First-principles data

At the HSE06 on r2SCAN geometries level, a Ga atom (bonded to 4 O at 1.80 to 1.90 Å) in amorphous InGaZnO4 of low density (4.75 g/cm³) (defect-free, quenched sample 2) (remark: such values missed their lab check; a learned potential made the glass) shows a nuclear quadrupole coupling constant C_Q of ⁷¹Ga of 20.9 MHz.